DFT (r2SCAN) gives YNi (space group Pm$\bar{3}$m) a crystal density of 6.420 g/cm^3, an average nearest-neighbor distance ⟨d$_{NN}$⟩ of 2.916 angstrom, a lattice constant a of 3.367 angstrom and a mean Ni-site bond distance (CN = 8) of 2.916 angstrom.
hybrid DFT (HSE06) gives Mg$_{3}$ZnTe$_{4}$ (space group Pmm2) a crystal density of 4.138 g/cm^3, an average nearest-neighbor distance ⟨d$_{NN}$⟩ of 2.733 angstrom, a lattice constant a of 4.502 angstrom, a b-axis length of 9.037 angstrom, a lattice constant c of 6.398 angstrom and a Mg–neighbour distance averaged over the 4 closest atoms of 2.792 angstrom.
In the lab, CuO (C2/c) shows a density of 6.45 g/cm³ (298 K). DFT (r2SCAN) predicts that cupric oxide (space group P4$_{2}$/mmc) has a crystal density of 6.119 g/cm^3, an average nearest-neighbor distance ⟨d$_{NN}$⟩ of 1.936 angstrom, a lattice constant a of 2.901 angstrom, a lattice constant c of 5.132 angstrom and a mean Cu-site bond distance (CN = 4) of 1.936 angstrom.
DFT (r2SCAN) predicts that Ti$_{4}$W$_{5}$ (space group P$\bar{3}$m1) has a crystal density of 12.80 g/cm^3, an average nearest-neighbor distance ⟨d$_{NN}$⟩ of 2.609 angstrom, a lattice constant a of 4.541 angstrom, a lattice constant c of 8.068 angstrom and a mean Ti-site bond distance (CN = 14) of 2.934 angstrom.
DFT (r2SCAN) predicts that BaBe$_{2}$Sb$_{2}$ (space group I4/mmm) has a crystal density of 5.396 g/cm^3, an average nearest-neighbor distance ⟨d$_{NN}$⟩ of 2.755 angstrom, a lattice constant a of 4.146 angstrom, a lattice constant c of 14.28 angstrom and a mean Sb-site bond distance (CN = 4) of 2.542 angstrom.
DFT (r2SCAN) gives tetragonal MnIrCu2 (space group I4/mmm, No. 139) a crystal density of 12.09 g/cm^3, an average nearest-neighbor distance ⟨d$_{NN}$⟩ of 2.602 angstrom, a lattice constant a of 3.679 angstrom, a lattice constant c of 7.598 angstrom and a mean Ir-site bond distance (CN = 12) of 2.630 angstrom.
HSE06+D3 gives TeAsF (space group P3m1) a crystal density of 5.745 g/cm^3, an average nearest-neighbor distance ⟨d$_{NN}$⟩ of 2.506 angstrom, a lattice constant a of 3.770 angstrom, a lattice constant c of 5.200 angstrom and a mean F-site bond distance (CN = 3) of 2.410 angstrom.
DFT-PBEsol predicts that vanadium diarsenide (space group P6$_{4}$22) has a crystal density of 7.410 g/cm^3, an average nearest-neighbor distance ⟨d$_{NN}$⟩ of 2.709 angstrom, a lattice constant a of 4.707 angstrom, a lattice constant c of 7.034 angstrom and a mean V-site bond distance (CN = 10) of 2.714 angstrom.